First-principles data

ThRu2 (I4_1/amd), Pt_Ru, +1% biaxial strain in the (001) plane, 1/16 doping; PBEsol; ΔE_sub: -1.3 eV
ZrMoS4 (P-6m2), P_S (next to 3 Mo), 1 in every 16 substituted; PBE+D3(BJ); ΔE_sub: 1.5 eV
ordered TiW0.5Mo0.5S4 (P3m1), As_S (site 5 of 8), 1 in every 24 substituted; PET-OMAD-S (machine-learned potential) (remark: doubtful: it includes the strain energy of another functional's geometry); ΔE_sub: 1.6 eV
C2As2Te (P-3m1), S_Te, 1 in every 7 substituted; r²SCAN+D3(BJ) (remark: doubtful); ΔE_sub: -0.7 eV
Ta2Se8I (I422), Te_I, 1 in every 4 substituted; PET-OMAD-S (machine-learned potential); ΔE_sub: 1.2 eV
LiBaP (P31m), C_P (next to 3 Ba and 6 Li), 1 in every 9 substituted; r²SCAN+rVV10; ΔE_sub: 5.2 eV
TaNbN (P31m), C_N (site 2 of 2), 1 in every 9 substituted; MACE-MPA-0 (machine-learned potential); ΔE_sub: 1.1 eV
W3MoSi8 (Cmmm), Al substituting for Si (next to 1 Mo, 5 Si and 4 W), 1 in 24; PBE; ΔE_sub: 0.1 eV
Al6AsP2Sb3 (Cm), Si_As, 1 in every 4 substituted; SevenNet-l3i5 (machine-learned potential); ΔE_sub: 1.4 eV
PbSnSSe (R3m), In_Sn, 1 in every 7 substituted; BLYP (remark: doubtful: it includes the strain energy of another functional's geometry); ΔE_sub: 0.3 eV
GaAl3O6 (R3), Sn substituting for Al (site 3 of 3), 1 in 12; PBE; ΔE_sub: 6.8 eV
ordered Ga0.5Al0.5Sb (P-4m2), Bi_Sb, 1 in every 16 substituted; RPBE (remark: doubtful: it includes the strain energy of another functional's geometry); ΔE_sub: 0.5 eV
Li2Mg (Cmcm), Pb_Mg, 1 in every 12 substituted; MACE-MPA-0 (machine-learned potential); ΔE_sub: -1.0 eV
CrB-type NiB, Ag_Ni, 1 in every 12 substituted; PBEsol; ΔE_sub: 3.1 eV
Ga6AsSb5 (Pmm2), In_Ga (site 1 of 4), 1 in every 12 substituted; PW91 (remark: doubtful: it includes the strain energy of another functional's geometry); ΔE_sub: 0.2 eV
ordered Sn0.125Si0.875 (P-43m), Ga_Si (next to 4 Si), 1 in every 28 substituted; PET-MAD-S 1.6 (machine-learned potential); ΔE_sub: 0.0 eV